| crystal | symmetry | functional | formation energy [eV per atom] |
|---|---|---|---|
| Au$_{3}$Zn$_{13}$ | Amm2 | r2SCAN meta-GGA | -0.07 |